Computed values

Calculations on a C atom (bonded to 3 H and N; C-N 1.46 Å; one of 3 alike) of intact adsorbed Al(NMe2)3 on Ir(111), with a quarter layer of O in fcc hollows (2×2) (coverage 0.98 per nm²) with r2SCAN ΔSCF on r2SCAN+rVV10 geometries (remark: its lab check passed, but had no case like this) yield a C 1s BE (vs. EF, one-point calibration to experiment) of 285.33 eV.

With r2SCAN, we obtain for the (Y(La)–Ge(La)) defect complex in A-type La₂O₃ (charge -3, atom: O with 4 La at 2.37 to 3.26 Å and 1 Y at 2.38 Å, 2.4 Å from the defect) an O Bader charge q (ground state) of -1.43 e and an O Bader charge variation ΔQ with respect to the perfect lattice of 0.01 e.

Calculations on a Ti atom (in C8H25N4Ti; bonded to 4 N, and to O of the surface) of reacted Ti(NMe2)4 (turned into C8H25N4Ti (with H from the slab, on O)) on surface-hydroxylated anatase TiO₂(001) (4.7 OH_t/nm²) (adsorbed at a surface density of 0.78 × 10¹⁴ per cm²) with HSE06 ΔSCF on r2SCAN+rVV10 geometries (remark: its lab check passed, but had no case like this; the real surface's full reconstruction is left out; its calibration, in a metal, may not carry over; other products may be lower; less sure for a transition metal in a compound) yield a BE(Ti 2p3/2) relative to E_vac of the surface prior to adsorption (single-line experimental calibration) of 461.81 eV.

With PBEsol on HSE06 geometries, we obtain for the (Al(Ge)–Al(Ge)) defect complex in alpha-quartz GeO₂ (charge -1, spin 1/2, about C1 symmetry, nucleus: Ge with 4 O at 1.71 to 1.76 Å, 3.97 Å from the atom with the most spin) (remark: the isotropic part lacks core polarization) an isotropic component of the germanium-73 hyperfine tensor of 3.21 MHz and a ⁷³Ge anisotropic hf coupling A_aniso (A∥ = A_iso + 2A_aniso) of -0.08 MHz.

Calculations on the band of the symmetric Si-C stretch of CH3 bonded to Si (mixed with the symmetric Si-O stretch of O bonded to two Si; one mode per cell) at the reacting site before the step O-SiMe3* + SiCl4 → O-SiCl3* + SiMe3Cl (earlier: SiMe3(NMe2) binds at O-H and loses NMe2 as HNMe2) on α-cristobalite SiO2(101) with 4.9 single silanols per nm² (1.6 nm² cell) with HSE06-D3(BJ) yield an average length of the bonds undergoing the stretching vibration of 1.861 Å.

With r2SCAN+rVV10, we obtain for the etch step (*Si)SiCl3 + HCl(g) → *SiH + SiCl4(g) (HCl breaking the last Si-Si back bond; once the site has reacted with 2 HCl) on Si(100)-(2×1):Cl with one Cl on each dimer atom (cell area 1.18 nm²) (remark: includes the strain of a crowded layer; other bonds change too; the highest saddle is another bond's) a zero-point correction to the activation barrier from the adsorbed state of -0.06 eV and a zero-point contribution to the energy of the transition state above the separated reactants of -0.04 eV.

Calculations on the (Hᵢ–Be(Al)) defect complex in AlN (charge -1, spin 1/2, about Cs symmetry, nucleus: N with 4 Al at 1.87 to 1.92 Å and 1 H at 2.14 Å, 2.14 Å from the atom with the most spin) with PBEsol on HSE06 geometries (remark: this charge is never the stable one) yield an isotropic part of the nitrogen-14 hyperfine tensor of 9.68 MHz, a ¹⁴N anisotropic hyperfine constant b (A∥ = a + 2b) of 2.87 MHz, a ¹⁴N nuclear quadrupole coupling constant of 0.16 MHz and an integrated spin magnetization in the atom's Voronoi volume of 0.053 electrons.

With r2SCAN on r2SCAN+rVV10 geometries, we obtain for a surface Zr atom (bonded to 6 O, and to N of the adsorbate; 1.5 Å below the adsorbate-free surface's top heavy atom; one of 2 alike) beside intact adsorbed HfCp(NMe2)3 on hydroxylated monoclinic ZrO₂ (1̄11) facet with 4.5 μ-OH groups per nm² (adsorbed at a surface density of 0.75 × 10¹⁴ per cm²) (remark: partly dissociated, with a bond stretched by over 18%; at best metastable, as a reacted form is lower; a bond of the surface opens; less sure, as electrons probably drifted into a level that the hole pulls down) a Bader atomic charge q(Zr) in the core-hole final state, hole charge counted of 2.66 e.

With rev-vdW-DF2, we obtain for S substituted for one Si atom in the top plane of the Si-terminated C49-TiSi₂(021) surface (axes labelled so that a < c < b) (remark: this method missed its lab check on pure metals; the real surface would probably be partly covered by its own adatoms) an E_sub (S from H₂S(g) − H₂(g), Si to Si(s)) of -1.71 eV and an energy of segregation from the corresponding site 5.4 Å deep to this site (negative if favorable) of -1.88 eV.

Calculations on H₃PO₄-mediated Sn–O bond scission in the SnO₂ model cluster Sn(OH)₃-OSn(OH)₃ in water (3 extra explicit H2O, [etchant] = 1 M, incoming ligand coordinates to the metal first) with ωB97M-V/C-PCM//B3LYP-D4 (remark: this method missed its lab check; the metal has fewer neighbors than in many solids, so may react far more easily than its film; the metal may hold too few waters; ωB97M-V's barriers on metals are below measured ones; forms with a further bridge, which can be much lower, were left out) yield a log10 k (Eyring, per bond, k in s⁻¹, 25 °C, 1 M etchant) of 2.1.

Calculations on an O atom (bonded to 2 In and 1 Ga; to 3 In and 1 Ga without the defect; 1.53 Å from the defect) at interstitial H (charge +1; as a hydroxyl; nearest metals Ga at 2.3 Å, In at 2.4 Å, In at 2.6 Å, Ga at 2.7 Å and In at 2.9 Å) in amorphous indium gallium oxide with an atomic In:Ga ratio of 1:2 with r2SCAN (remark: such values missed their lab check; a learned potential made the glass) yield a ¹⁷O NMR quadrupolar coupling parameter C_Q of 3.70 MHz and an EFG tensor asymmetry of 0.63.

With r2SCAN, we obtain for a Ga atom (bonded to 4 O; 3.74 Å from the defect) at an O vacancy with one H 2.6 Å away (charge -1; as H on metal; the missing O was bonded to 3 Ga; the metals nearest to the vacant site are Ga at 1.4 Å, Ga at 1.6 Å, Ga at 2.2 Å, Ga at 3.4 Å and Zn at 3.4 Å) in amorphous gallium zinc oxide with an atomic Ga:Zn ratio of 2:1 (remark: such values missed their lab check; a learned potential made the glass; metals trap two of the electrons) a ⁷¹Ga quadrupole coupling constant (C_Q) of 9.9 MHz and an EFG tensor asymmetry of 0.29.

With rev-vdW-DF2, we obtain for the reaction MoO2Br2* → MoOBr2* + O* on Si-terminated tetragonal MoSi2(112) precovered with 12.1 O per nm² (1.24 nm² cell) (remark: this method missed its lab check on clean surfaces' barriers; the surface itself rearranges; the layer rearranges into a higher form than its reference, and a lower one may exist; it may split as it lands; the layer has a lower arrangement that the search missed; may include a further rebuilding of the surface; only an estimate, as no saddle converged) an energy barrier for the surface reaction from the adsorbed initial state of 0.84 eV.

Calculations on the Clᵢ defect in Ni₃Si (Pm3̄m, cubic) (competing low-energy geometry with off-lattice host Ni, Cl coordination: 6 Ni + 2 Si, d(Cl–nearest ideal Ni site) = 1.24 Å) with r2SCAN yield a Bader charge on Cl of -0.72 e and a QTAIM atomic basin volume of Cl of 12.6 Å³.

Calculations on the reaction Al(C2H5)3Cl* → Al(C2H5)2Cl* + C2H5* on Al/Cu-terminated θ-CuAl2(101) with harmonic transition-state theory on RPBE//rev-vdW-DF2 (remark: an earlier saddle may be higher; only an estimate, as no saddle converged) yield a log10 of the forward rate coefficient in s⁻¹ at 200 °C of 11.9, a log10 of the forward rate coefficient in s⁻¹ at 300 °C of 12.0, a log10 of the forward rate coefficient in s⁻¹ at 400 °C of 12.1 and a log10 of the reverse reaction rate per site in s⁻¹ at unit coverages and 300 °C of 5.5.

With rev-vdW-DF2, we obtain for the reaction W(CH₃)₆* → W(CH₂)(CH₃)₅* + H* on Si-terminated tetragonal WSi₂(112) precovered with 3.2 N(CH₃)₂ per nm² (A = 1.24 nm²) (remark: this method missed its lab check on clean surfaces' barriers; the clean surface's value is doubtful) a ΔΔE_TS (covered − clean, each vs. gas phase) of 0.75 eV.

With rev-vdW-DF2, we obtain for the band of the symmetric Ti-Cl stretch of Cl bonded to Ru and Ti (mixed with the Ti-Cl stretch of Cl bonded to two Ru and Ti; Ru-Ti stretch of Ti bonded to three Cl and Ru; one mode per cell) at the reacting site after the step TiCl4 → TiCl3* + Cl* on bare Ru(0001) (1.0 nm² cell) (remark: not checked against measurements; the product may have lower forms) a surface-normal component of the infrared intensity per cell of 5.6 km/mol.

Calculations on a surface O atom (bonded to H and 3 In; 0.1 Å above the adsorbate-free surface's top heavy atom) beside reacted HCOOH (split into CHO2 (on In) and H (on O)) on C-type (bixbyite) In₂O₃(111) without adsorbates (adsorbed at a surface density of 0.56 × 10¹⁴ per cm²) with PBEsol ΔSCF on r2SCAN+rVV10 geometries (remark: other products may be lower) yield a BE(O 1s) relative to E_vac of the surface prior to adsorption (single-line experimental calibration) of 537.07 eV and a ΔEB(O 1s) relative to the substrate line of 1.96 eV.

Calculations on Li on Ga's site next to Si on Ga's site in beta-Ga2O3 (C2/m) (charge 0, spin 1/2, on the Ga site with 4 O at a mean 1.84 Å and the Ga site with 4 O at a mean 1.84 Å, about C1 symmetry, nucleus: O with 3 Ga at 1.85 to 1.99 Å, 2.53 Å from the atom with the most spin) with PBEsol on HSE06 geometries yield an isotropic part of the ¹⁷O hyperfine tensor of -21.1 MHz, a uniaxial hyperfine constant b of the oxygen-17 nucleus (A∥ = a + 2b) of -27.2 MHz, a ¹⁷O quadrupole coupling constant of 2.93 MHz and an integrated spin magnetization in the atom's Voronoi volume of 0.168 electrons.

With ωB97X-D3(BJ), we obtain for the formation of ScBr₂ and CH₃Br from ScBr₃ and CH₃ via gas-phase abstraction a Sc–Br bond distance (reacting bond, first reactant) of 2.41 Å, a MBO(Sc–Br) for the reacting bond in the first reactant of 1.12 and a Hirshfeld charge q_Sc in reactant 1 of 0.59 e.

Calculations on a surface Zn atom (bonded to 3 O, and to O of the adsorbate; 1.4 Å below the adsorbate-free surface's top heavy atom) beside intact adsorbed iPrOH on hydroxyl-terminated wurtzite ZnO(0001) with bridging OH at a surface density of 5.6 nm⁻² (adsorbed at a surface density of 0.92 × 10¹⁴ per cm²) with r2SCAN ΔSCF on r2SCAN+rVV10 geometries (remark: the slab has an unscreened polarization field; the slab's own field lowers the top's lines by roughly 0.2 eV against the substrate's; its calibration, in a metal, may not carry over; at best metastable, as a reacted form is lower; a bond of the surface opens) yield a BE(Zn 2p3/2) relative to E_vac of the surface prior to adsorption (single-line experimental calibration) of 1024.20 eV.

Calculations on Ti on Si's site next to a vacancy of Si in 4H-SiC (P63mc) (on the hexagonal site of Si and the quasi-cubic site of Si, net spin 3 μB at charge -1 and 2 μB at charge -2) with HISS (remark: the same atoms are lower as another defect; the spin is unsure; such values missed their lab check) yield a free-to-bound emission linewidth at 0 K (electron capture in charge state -1) of 0.29 eV and a photoluminescence linewidth at 0 K for recombination of a valence-band hole with the defect in charge state -2 of 0.38 eV.

Calculations on the Pb(Zn) defect in MgZn₇Se₈ (F4̄3m, cubic) (ordered alloy, Wyckoff position 4b, coordinated by 4 Se at an average distance of 2.47 Å) with G0W0 from r2SCAN + r2SCAN relaxation energies (remark: spin-orbit coupling matters here, and is left out; the host's gap may be too narrow; not converged with the cell's size; not checked against measurements) yield a (2+/+) CTL above the VBM of 0.54 eV and a (+/0) CTL above the VBM of 1.13 eV.

Calculations on the reaction Sn* + 4 F* + C2H6(g) → Sn vacancy + SnF3(C2H5)(g) + HF(g) at a top Sn atom (originally bonded to 6 F) on (001) facet of SnF₄ (cell area 1.65 nm²) with RPBE//r2SCAN+rVV10 (remark: r2SCAN+rVV10 missed its lab check on which materials etch) yield a ΔE_overall per atom removed of 1.75 eV.

With ωB97M(2) with measured sublimation enthalpies and rev-vdW-DF2's formation energy of the solid, we obtain for the reaction Ti(N(CH3)2)4(g) + SiH4(g) → TiSi(s) + 4 CH3NCH2(g) + 4 H2(g) (remark: the same calculation in ωB97M-V missed its lab check) an enthalpy change of the reaction at 298 K of 4.04 eV.

With r2SCAN+rVV10, we obtain for a zero-bias MIM junction of FE Hf₀.₅Zr₀.₅O₂(001) (Pca2_1) with W(110) on both sides (8 cation planes thick, ordered alloy, bcc W strained to fit the film, single domain, polarization counted from cubic fluorite, with Ge in place of all the outermost cations at its top interface, polarized away from the top interface, planes counted from the interface that the polarization points away from) (remark: not checked against measurements; an interface reacted) an out-of-plane polar offset Δz(cation–anion) at cation plane 2 of 0.20 Å, an out-of-plane polar offset Δz(cation–anion) at cation plane 3 of 0.24 Å, an out-of-plane polar offset Δz(cation–anion) at cation plane 4 of 0.26 Å, an out-of-plane polar offset Δz(cation–anion) at cation plane 5 of 0.26 Å, an out-of-plane polar offset Δz(cation–anion) at cation plane 6 of 0.27 Å and an out-of-plane polar offset Δz(cation–anion) at cation plane 7 of 0.27 Å.

With HSE06, we obtain for the (Va(Ga)–Te(As)) defect complex in GaAs (energetically preferred configuration in each charge state) a lowest eigenvalue of the elastic dipole tensor in charge state -1, with the Fermi level at the VBM (positive for lattice expansion) of -4.9 eV, a second-largest principal value of the elastic dipole tensor Pij at q = -1 with the Fermi level at the valence band edge (positive sign for expansion) of -0.8 eV and a maximum principal elastic dipole, charge -1, EF − E_VBM = 0 (positive for expansion) of 0.5 eV.

Calculations on the etch step (*Ge)(*GeF)2GeF + H2O(g) → (*Ge)(*GeF)GeF(OH) + *GeHF (H2O breaking the Ge-Ge chain bond) on Ge(110) with a single fluorine atom chemisorbed on each first-layer germanium atom (in-plane cell area of 1.36 nm²) with RPBE//r2SCAN+rVV10 (remark: not checked against measurements) yield a pre-reaction adsorption energy (negative = favorable) of -0.11 eV and an energy change on forming the product from the separated reactants of 1.28 eV.

With r2SCAN+rVV10, we obtain for a top Ga atom (originally bonded to 3 N and 2 Cl) carrying 2 dmae (the surface has 2 Cl fewer; dmae = 2-dimethylaminoethoxide) on GaN(0001), with three Cl for every four top Ga atoms (1.05 nm² cell) (remark: a state may be metastable; crowded by its periodic images; the polar slab has an unscreened field) a QTAIM charge of the Ga atom of 1.76 e, a summed ligand Bader charge of -1.25 e, an outward displacement of the Ga atom of 0.02 Å, a bond length from the Ga atom to its nearest bonded surface atom of 1.96 Å and a number of surface bonds retained by the Ga atom of 3.

Calculations on an O atom (neighbours Ga at 1.88 Å (which has 3 O), Zn at 1.89 Å (4 O), In at 2.12 Å (5 O); 3.48 Å from the defect) at an O vacancy holding one H (charge -1; as H on metal; the missing O was bonded to 1 In and 2 Ga; nearest metals Ga at 1.7 Å, Ga at 2.1 Å, Ga at 2.5 Å, In at 3.2 Å and In at 3.4 Å) in amorphous In-Ga-Zn oxide (In:Ga:Zn = 1:2:1) with HSE06 ΔSCF on r2SCAN geometries (remark: not checked against measurements; a learned potential made the glass; metals trap two of the electrons, and in HSE06 such forms are almost never as stable as charge +1; includes a lasting rearrangement of the glass; without the cell's charged background, about 0.2 eV higher per unit of positive charge) yield an O 1s core-level binding energy shift relative to the O average in the defect-free film of -1.00 eV.

With transition-state theory on r2SCAN+rVV10, we obtain for a single B adatom on monolayer 1T-HfS2 (remark: this method missed its lab check on barriers; may depend on the cell and k-mesh; the prefactor is assumed, and may be tenfold off) a jump rate per path along the easiest diffusion direction at 25 °C of 300000 s⁻¹, a jump rate per path along the easiest diffusion direction at 100 °C of 1.1e+07 s⁻¹, a jump rate per path along the easiest diffusion direction at 250 °C of 7.3e+08 s⁻¹ and a jump rate per path along the easiest diffusion direction at 400 °C of 8e+09 s⁻¹.

With RPBE on r2SCAN geometries, we obtain for Li substituting for Ti in amorphous Ti₃₅Al₁₅N₅₀ (sample mean, one value per site) (remark: not checked against measurements; a learned potential made the glass) an E_f of the substitutional defect relative to bulk Li and bulk Ti of 0.74 eV.